{"compound": "AlSc2N3", "space_group": "#164", "system": "+2.4% biaxial strain in the (0001) plane, other dimensions held", "method": "r2SCAN", "mean distance to the nearest neighbour [Å]": 2.201, "shortest distance from Al to its first shell of neighbours [Å]": 2.149, "longest distance from Al to its first shell of neighbours [Å]": 2.149}
{"compound": "AlCu", "space_group": "#51", "system": "on the lattice of AgAl", "method": "r2SCAN", "mean distance to the nearest neighbour [Å]": 2.763, "mean distance from the Cu site to its 12 nearest neighbours [Å]": 2.846}
{"compound": "NbNiCo4", "space_group": "F-43m", "system": "on the lattice of NbIrCo4", "method": "r2SCAN", "mean distance to the nearest neighbour [Å]": 2.495, "mean distance from the Ni site to its 16 nearest neighbours [Å]": 2.798}
{"compound": "Mg2CdS3", "space_group": "Cc", "system": "on the lattice of Mg2ZnS3", "method": "r2SCAN", "mean distance to the nearest neighbour [Å]": 2.394, "mean distance from the Cd site to its 4 nearest neighbours [Å]": 2.483}